Computed values

Task: estimate the rev-vdW-DF2 result for Rh(CH2CHCH2)3 adsorbed on Rh(111) precovered with 3.2 CH2CHCH2 per nm² (1.57 nm² cell).
Answer: maximum Rh-C bond length within the adsorbate 2.24 Å and length of the longest C-C bond within the adsorbed species 1.42 Å